Simulation summary

AgAl3P2Se2 (P-4m2) / PET-OMAD-S (machine-learned potential) / shear modulus (Hill average) 28.83 GPa / Young's modulus (Hill average) 76.04 GPa / elastic constant C11 117.4 GPa / elastic constant C12 34.75 GPa / elastic constant C13 56.60 GPa / elastic constant C33 98.53 GPa
CoPt8 (I4/mmm, No. 139) / PET-OMat-S (machine-learned potential) / shear modulus (Hill average) 65.62 GPa / Young's modulus (Hill average) 179.5 GPa / elastic constant C11 325.5 GPa / elastic constant C12 154.5 GPa / elastic constant C13 197.6 GPa / elastic constant C33 280.1 GPa
Bi2TaNbO8 (P2) / MACE-MPA-0 (machine-learned potential) / shear modulus (Hill average) 44.42 GPa / Young's modulus (Hill average) 115.2 GPa / highest zone-centre vibration of the computed cell 720.4 cm⁻¹ / energy of mixing from BiNbO4 and BiTaO4 in the P2/c structure 1.567 meV/atom / Poisson's ratio (Hill average) 0.296 / longitudinal speed of sound in a polycrystal 4.338 km/s
LiSr2BiO (P4/mmm, No. 123) / SevenNet-0+D3(BJ) (machine-learned potential) / shear modulus (Hill average) 26.73 GPa / Young's modulus (Hill average) 67.88 GPa / elastic constant C11 99.27 GPa / elastic constant C12 26.68 GPa / elastic constant C13 37.13 GPa / elastic constant C33 54.82 GPa
SrYAgSeTe2 (Cmcm, No. 63) / SevenNet-0 (machine-learned potential) / shear modulus (Hill average) 15.64 GPa / Young's modulus (Hill average) 41.61 GPa / highest zone-centre vibration of the computed cell 142.3 cm⁻¹ / Poisson's ratio (Hill average) 0.331 / longitudinal speed of sound in a polycrystal 3.248 km/s / transverse speed of sound in a polycrystal 1.634 km/s
AlSbSiS (P3m1, No. 156) / rev-vdW-DF2 / shear modulus (Hill average) 16.70 GPa / Young's modulus (Hill average) 41.91 GPa / elastic constant C11 98.94 GPa / elastic constant C12 23.14 GPa / elastic constant C13 11.72 GPa
ScGaAl3As5 (Imm2) / SevenNet-0 (machine-learned potential) / shear modulus (Hill average) 21.51 GPa / Young's modulus (Hill average) 58.10 GPa / Poisson's ratio (Hill average) 0.351 / longitudinal speed of sound in a polycrystal 4.919 km/s / transverse speed of sound in a polycrystal 2.358 km/s / elastic Debye temperature 271.9 K
CoNi3Pd2 (P2/m) / SevenNet-l3i5 (machine-learned potential) / shear modulus (Hill average) 53.30 GPa / Young's modulus (Hill average) 147.1 GPa / Poisson's ratio (Hill average) 0.380 / longitudinal speed of sound in a polycrystal 5.275 km/s / transverse speed of sound in a polycrystal 2.322 km/s / elastic Debye temperature 335.9 K
Ru2CuAl (Pmmm, No. 47) / PET-OMAD-S (machine-learned potential) / shear modulus (Hill average) 80.47 GPa / Young's modulus (Hill average) 214.9 GPa / Poisson's ratio (Hill average) 0.335 / longitudinal speed of sound in a polycrystal 5.852 km/s / transverse speed of sound in a polycrystal 2.914 km/s / elastic Debye temperature 415.9 K
B2Al5As4Sb3 (R3m, No. 160) / DFT (PBEsol) / shear modulus (Hill average) 35.95 GPa / Young's modulus (Hill average) 91.98 GPa / elastic constant C11 110.9 GPa / elastic constant C12 44.56 GPa / elastic constant C13 40.75 GPa / elastic constant C33 157.2 GPa
MgCdHgSe3 (P-4m2, No. 115) / PET-OMAD-S (machine-learned potential) / shear modulus (Hill average) 13.44 GPa / Young's modulus (Hill average) 36.92 GPa / elastic constant C11 71.67 GPa / elastic constant C12 32.17 GPa / elastic constant C13 43.28 GPa / elastic constant C33 55.88 GPa
AgTlSTe (I212121) / DFT (PBEsol) / shear modulus (Hill average) 12.37 GPa / Young's modulus (Hill average) 34.06 GPa / Poisson's ratio (Hill average) 0.377 / longitudinal speed of sound in a polycrystal 3.047 km/s / transverse speed of sound in a polycrystal 1.356 km/s / elastic Debye temperature 148.1 K
TaNbAsP (Cm) / DFT (PBEsol) / shear modulus (Hill average) 106.7 GPa / Young's modulus (Hill average) 270.9 GPa / highest zone-centre vibration of the computed cell 399.6 cm⁻¹ / energy of mixing from Nb2AsP and Ta2AsP in the Cm structure 0.828 meV/atom / Poisson's ratio (Hill average) 0.269 / longitudinal speed of sound in a polycrystal 5.909 km/s
BeGeN2 (I-42d, No. 122) / MACE-MPA-0 (machine-learned potential) / shear modulus (Hill average) 143.9 GPa / Young's modulus (Hill average) 347.6 GPa / elastic constant C11 313.3 GPa / elastic constant C12 138.2 GPa / elastic constant C13 141.1 GPa / elastic constant C33 313.5 GPa
Y2Cu2GeSn (P-6m2) / SevenNet-l3i5 (machine-learned potential) / shear modulus (Hill average) 36.63 GPa / Young's modulus (Hill average) 95.11 GPa / elastic constant C11 155.8 GPa / elastic constant C12 71.53 GPa / elastic constant C13 57.42 GPa / elastic constant C33 77.92 GPa
NaSbO2 (C2/c) / MACE-MPA-0+D3(BJ) (machine-learned potential) (remark: doubtful: it relaxed to a cell whose proportions differ from the given one's by over 8%) / shear modulus (Hill average) 27.88 GPa / Young's modulus (Hill average) 70.48 GPa / Poisson's ratio (Hill average) 0.264 / longitudinal speed of sound in a polycrystal 4.231 km/s / transverse speed of sound in a polycrystal 2.396 km/s / elastic Debye temperature 320.9 K